Simulation summary

With r2SCAN, we obtain for the (100) face of Pd3Gd (Pm-3m) a surface energy γ of 1.64 J/m2. Calculations on Ni9ScLu2 (R3m) with r2SCAN yield a total magnetic moment per atom of 0.17 μB/atom. With r2SCAN, we obtain for TiSc17B36 (R-3m) a modulus of elasticity in shear of 207 GPa and a Young's modulus (Y) of 462 GPa. With G₀W₀@r2SCAN, we obtain for Li2SrSiO4 (P3121) a quasi-particle gap from single-shot GW of 7.87 eV.